A slab model of the (11-20) surface of ordered GaAs0.5Sb0.5 (around 8 Å thick, {110} surface in the parent cubic setting) was studied in DFT (r2SCAN), where its electron affinity equals 3.89 eV.